Within r2SCAN+rVV10//rev-vdW-DF2, the splitting of an adsorbed C2H4 molecule into 2 CH2 adspecies on Ir(211) (remark: the same calculation in rev-vdW-DF2 missed its lab check) is found to have an activation barrier from the adsorbed reactant of 1.05 eV and an energy of the transition state relative to the gas-phase reactant of -1.22 eV.